Calculated properties

[GGA-PBE] Heusler Ni2MgIn: calculated bandgap = 0.00 eV